Q: What does r²SCAN ΔSCF on r²SCAN+rVV10 geometries give for an I atom (bonded to Zr; one of 4 alike) of intact adsorbed ZrI4 on α-cristobalite SiO2(101) with 4.9 single silanols per nm² (coverage 0.61 per nm²) (remark: its lab check passed, but had no case like this)?
A: The binding energy E<sub>b</sub> of the iodine 3d5/2 level with respect to the vacuum level of the surface without adsorbates (calibrated to one measured line) is 625.12 eV.

Q: What does HSE06 on r²SCAN+rVV10 geometries give for polar orthorhombic (Pca21) HfO2 with Ce on 6.25% of the cation sites ((001) film at -3% biaxial strain, one quasi-random Hf30Ce2O64 cell, lowest unconstrained path found for polarization reversal in 32 formula units) (remark: not checked against measurements; the path passes a structure below both polar states)?
A: The polarization switching barrier is 39.6 meV per formula unit.

Task: estimate the DFT (r2SCAN) result for a single H atom inserted into amorphous WSi<sub>2</sub> (in one cell, at the most stable site, with nearby atoms W 1.74, Si 2.11, Si 2.39 Å away, without zero-point energy) (remark: not checked against measurements; a learned potential made the glass).
Answer: solution energy per atom at the energetically most favourable site, relative to H<sub>2</sub>(g) 0.03 eV

Q: What does ωB97M-V//ωB97X-D3(BJ) give for the gas-phase dissociative electron attachment e⁻ + Zn(OH)(hfac) → Zn(hfac) + OH⁻ (hfac: hexafluoroacetylacetonato) (remark: not checked against measurements)?
A: The thermochemical threshold at 0 K is 2.40 eV.

Q: What does DFT (r2SCAN) give for a Mg–H defect pair (Mg<sub>Al</sub>–H<sub>i</sub>) in aluminum nitride (global-minimum configuration found for each charge state) (remark: the pair may not be bound; not checked against measurements)?
A: The minimum eigenvalue of the elastic dipole tensor P(q = -2), electron chemical potential at the VBM (positive for a defect that expands the host) is 1.4 eV, the P<sub>2</sub> (principal elastic dipole components ordered P<sub>1</sub> ≤ P<sub>2</sub> ≤ P<sub>3</sub>, positive = expansive), q = -2, E<sub>F</sub> = E<sub>VBM</sub> is 18.1 eV and the most positive principal value of the elastic dipole tensor for charge state -2, Fermi level pinned at the VBM (positive for an expansive defect) is 18.8 eV.

Q: What does DFT (LDA) give for La-substituted wurtzite AlN (8.33% cation-site substitution) ((0001) film, +3% epitaxial strain, one Al<sub>44</sub>La<sub>4</sub>N<sub>48</sub> SQS supercell, single-domain state) (remark: not checked against measurements)?
A: The 33 component of the piezoelectric stress tensor e is 2.41 C m⁻², the 31 component of the piezoelectric stress tensor e is -0.53 C m⁻², the 15 component of the piezoelectric stress tensor e is -0.28 C m⁻² and the effective thin-film piezoelectric coefficient e<sub>31</sub>,f is -1.58 C m⁻².

Q: What does ωB97X-D3(BJ) give for gaseous GeH3(OiPr) (name: isopropoxygermane)?
A: The Hirshfeld partial charge on germanium is 0.37 e, the lowest Hirshfeld charge on a terminal H atom bonded to the central Ge is -0.07 e, the max q<sub>Hirshfeld</sub>(terminal H on central Ge) is -0.06 e and the net charge on the O-i-Pr group from Hirshfeld population analysis is -0.18 e.

Task: estimate the HISS result for hydrogen interstitial close to the amorphous SiO<sub>2</sub>/amorphous InGaZnO<sub>4</sub> interface (distance to interface 2 = 6.0 Å, in a-InGaZnO<sub>4</sub>, CN(O) = 1 at q = +1, CN(In) = 1 and CN(Zn) = 1 at q = -1) (remark: one site in one model; one charge is only metastable; the glass itself may hold the carrier; not converged with the cell's size; the same calculation in HSE06 missed its lab check).
Answer: thermodynamic charge-state transition energy (+1/-1) measured from the valence band top of amorphous InGaZnO<sub>4</sub> 4.26 eV